DFT-r2SCAN predicts that a slab model of the (110) surface of Ni₃Sc₂Y (thickness ~9 Å, Ti replacing the outermost Sc atoms) has an E_vac − E_F of 3.41 eV. DFT-PBEsol predicts that Zr6IrTe2 [P31m] has a DOS near E_F (about ±0.4 eV) of 0.705 states/eV per atom. SevenNet-0 (machine-learned potential) predicts that a neutral copper vacancy in triclinic In₂CuSe₃Cl [P1] (35-atom host supercell, chemical potentials taken from the elemental phases) has an energy of formation of 0.58 eV. DFT-HSE06 predicts that monoclinic SnSi₂N₄ [Cc] has a theoretical largest spacing between adjacent energy levels near the Fermi level of 3.624 eV and a theoretical energy of the lowest unoccupied state relative to the highest occupied state of 3.624 eV. r2SCAN+rVV10 predicts that a neutral nitrogen vacancy (site 2 of 2) in triclinic molybdenum nitride trichloride [P1̄] (calculated in a cell of 40 atoms) (remark: doubtful: the result may have an error that comes from the set-up or the analysis) has a largest atomic spin magnetic moment of 0.779 Bohr magnetons. TASK gives triclinic CaSbO₄(110) [P1̄] (11.4 Å thick film) a theoretical smallest direct gap of 3.752 eV. DFT-PBEsol gives neutral antisite iridium on the tantalum sublattice in monoclinic IrTaO₄ [C2/m] (48-atom host supercell, chemical potentials taken from the elemental phases) (remark: doubtful) an energy of formation of 8.41 eV. HSE06+D3(BJ) predicts that monoclinic Mo₂S₂SeTe [Pm] has an electron effective mass of 0.63 m0. BEEF-vdW gives hexagonal AlCu₁₁(101̄0) [P6̄2m] (11.4 Å thick film) (remark: doubtful: it includes the strain energy of another functional's geometry) an E_surf of 1.54 J/m2. SCAN+rVV10 predicts that Pt substituting for Pd (site 1 of 3) in Pd3Ni5Ge4 [Pm] (1 in 6) (remark: doubtful: it includes the strain energy of another functional's geometry) has a ΔE_sub of 0.06 eV. PET-OMat-S (machine-learned potential) gives orthorhombic Ni₃AsS(010) [Pmc2₁] (12.9 Å thick film) an E_surf of 0.57 J/m2. PET-OMat-S (machine-learned potential) predicts that tetragonal YCaS₂ [P4/mmm] has a lowest optical-branch frequency at the BZ center (negative for an imaginary mode) of 118.5 1/cm.